Formula  Space group  Functional  Density [g/cm³]  Energy above competing phases [meV/atom]  Cohesive energy [eV/atom]  measured
RbOH  P3_1, No. 144  r2SCAN meta-GGA  3.68  52  3.33  RbOH (P21/m): density 3.203 g/cm³ (284 K)
RbCd(CO3)F  P-6c2, No. 188  r2SCAN meta-GGA  4.30  -27  4.62  -